First-principles data

crystal; space group; functional; density of states N(E) averaged over approximately E_F ± 0.2 eV [states/eV per atom]
Sc3ZnAl3Ge2; P-62m; WC; 0.507